Simulation summary

monoclinic Ga2MgS4 [C2/c], based on the r2SCAN crystal structure | r²SCAN with independent particles and r²SCAN's gap | high-frequency dielectric constant: 5.57